Simulation summary

When interstitial H next to interstitial H in CuAu-I ordered InGaAs2 [P-4m2] (an ordered alloy, in its lowest form at each charge) is calculated with HSE06 hybrid DFT (remark: not checked against measurements), the defect relaxation volume for q = 0 is 6.0 Å^3, the formation energy sensitivity to equibiaxial tensile strain in the (001) plane for the defect with charge 0, ∂E_form/∂ε is -22 meV/% and the slope of the formation energy with tensile strain under uniaxial stress along [100] of the tetragonal cell, charge 0 is -11 meV/%. We ran ωB97M-V/SMD//B3LYP-D4 on the aqueous cleavage of the Si-As bond of SiH2(OH)-AsH2 (a cluster model of arsenic-doped silicon) by F⁻ (3 additional explicit water molecules, 1 M etchant, associative mechanism) (remark: this method missed its lab check) and found that its gas-phase electronic contribution to the activation free energy at 25 °C is -109.3 kJ mol⁻¹, its implicit solvation term in ΔG‡ (25 °C) is 80.7 kJ mol⁻¹, its ΔZPVE term in ΔG‡ (25 °C) is 13.9 kJ mol⁻¹, its thermal enthalpy part of the Gibbs energy barrier at 25 °C is -4.1 kJ mol⁻¹ and its −TΔ‡S (25 °C) is 61.9 kJ mol⁻¹.